scheelite-type sodium lanthanum tungstate [I-4] by PBE -> mean electron effective mass 1.77 electron masses
ordered Hg0.25Zn0.75Se0.5Te0.5 [Pmm2], +1.5% strain along [100], no Poisson relaxation by WC (remark: doubtful: the gap is so narrow that the bands may be inverted) -> mean electron effective mass 0.04 electron masses
sodium tetrathiostannate [P-42_1c] by PBE -> mean electron effective mass 0.32 electron masses
CoIn2Li3O6 [C2/m] by LAK (remark: doubtful) -> mean electron effective mass 2.00 electron masses
ordered Ga0.5Al0.5Sb [Cm], [100]–[010] shear strain: +2.25% by PBE -> mean electron effective mass 0.03 electron masses
WMoSe2Te2 [P3m1] by r2SCAN -> mean electron effective mass 0.47 electron masses
BaSr2Hf3O9 [P-3m1] by PBE -> mean electron effective mass 0.49 electron masses
HfSnS3O [Cm], +1.2% uniaxial strain along [010] by PBE -> mean electron effective mass 0.39 electron masses
SnSi6C7 [R3m], at 8 gigapascals by GFN1-xTB (tight binding) -> mean electron effective mass 0.75 electron masses
Al3Ga2InP6 [Pm] by PBEsol -> mean electron effective mass 0.34 electron masses
Ti2Si3C5 [P3m1], at 4 gigapascals by PBE -> mean electron effective mass 0.69 electron masses
ordered GeS0.5Se0.5 [P2_1/m], -0.8% [100] uniaxial strain by GLLB-SC -> mean electron effective mass 0.27 electron masses
Sr2TiSnO6 [P4/mmm] by SCAN (remark: doubtful) -> mean electron effective mass 0.70 electron masses
double perovskite TaLa2LiO6, under biaxial strain of +2% in the (001) plane, other dimensions fixed by PBEsol -> mean electron effective mass 2.29 electron masses
ordered Sr0.5Ca0.5Hf0.5Ti0.5O3 [F-43m] by PBEsol -> mean electron effective mass 0.59 electron masses
NbLaBa2O6 [C2/m], biaxially strained by +1% in the (001) plane by PBEsol -> mean electron effective mass 0.79 electron masses